Computed values

compound & case & functional & length of the shortest tungsten–carbon bond [Å] & longest W–C bond length [Å] & height above the topmost non-hydrogen atom of the adsorbate-free surface [Å] \\
\hline
bare m-HfO₂(1̄11) surface & W atom (bonded to 6 C) of intact adsorbed W(CO)6, coverage 0.76 per nm² & r²SCAN+rVV10 & 1.96 & 2.20 & 2.8 \\